Simulation summary

At the transition-state theory on PBEsol level, an isolated Au adatom at the B-type step (triangular microfacet) on Pd(111) (remark: the same calculation in r2SCAN+rVV10 missed its lab check on barriers; the program warned about an electronic state) shows a rate per path of hopping on the terrace (25 °C) of 1.1e+10 s⁻¹ and a rate per path of hopping on the terrace (100 °C) of 2.9e+10 s⁻¹.